## diffusion of C along the Σ11 (113)[1-10] symmetric tilt GB in fcc Rh
RPBE results
remark: the same calculation in r2SCAN missed its lab check
segregation energy from the energetically most favorable site in bulk rhodium (negative if exothermic): -0.22 eV